| Crystal | Space group | System | Functional | Remark | Result |
|---|---|---|---|---|---|
| C10H14O4Pt | P-1 | -2.4% biaxial strain in the (001) plane | r2SCAN+D3(BJ) | doubtful | hole mass (harmonic mean over directions) 1.911 m_e |
| strontium hexafluorotitanate | Fm-3m | - | DFT (PBEsol) | doubtful | hole mass (harmonic mean over directions) 6.445 m_e |
| silicon dioxide | Cc | - | DFT (r2SCAN) | doubtful | hole mass (harmonic mean over directions) 2.342 m_e |
| C10H10I4N2Pt | C2/m | - | rVV10 | doubtful | hole mass (harmonic mean over directions) 1.407 m_e |
| Be3CdHg3S7 | R3m | +1% uniaxial strain along [0001] | DFT (r2SCAN) | - | hole mass (harmonic mean over directions) 0.346 m_e; energy relative to the unstrained cell 0.813 meV/atom; uniaxial stress, positive in tension 1.293 GPa |
| Hg2BeTe3 | Cmc2_1 | - | TASK | - | hole mass (harmonic mean over directions) 0.208 m_e; median energy of the optical transitions 3.759 eV |
| Bi3PTe6 | R3m | - | r2SCAN+rVV10 | - | hole mass (harmonic mean over directions) 0.128 m_e |
| Hf2CN4 | P-3m1 | +3% biaxial strain in the (0001) plane | DFT (r2SCAN) | - | hole mass (harmonic mean over directions) 1.064 m_e; energy relative to the unstrained cell 20.63 meV/atom; mean in-plane stress, positive in tension 8.521 GPa |
| C9H5N | P-1 | - | rVV10 | doubtful | hole mass (harmonic mean over directions) 2.939 m_e |
| Ga2Zn3CdAg2S8 | P1 | at 2 GPa | DFT (PBEsol) | - | hole mass (harmonic mean over directions) 0.442 m_e |
| C10H10Cl4N2Pt | C2/m | - | HISS | doubtful | hole mass (harmonic mean over directions) 5.087 m_e |
| manganese(II) hexafluorotitanate | Fm-3m | - | optB88-vdW | - | hole mass (harmonic mean over directions) 1.540 m_e; largest spin moment on one atom 4.527 μB |
| NbSeBr2 | C2 | - | r2SCAN+D3(BJ) | doubtful | hole mass (harmonic mean over directions) 5.355 m_e |
| strontium fluorosilicate | R-3 | - | DFT (r2SCAN) | doubtful | hole mass (harmonic mean over directions) 8.270 m_e |
| AgLuBaS3 | Cmcm | -0.5% biaxial strain in the (001) plane | DFT (r2SCAN) | - | hole mass (harmonic mean over directions) 0.611 m_e; energy relative to the unstrained cell 0.589 meV/atom; mean in-plane stress, positive in tension -0.639 GPa |
| SnCa2Ba4GeTe8 | C2/m | +1.5% shear strain between [001] and [010] | DFT-LDA | doubtful | hole mass (harmonic mean over directions) 0.627 m_e |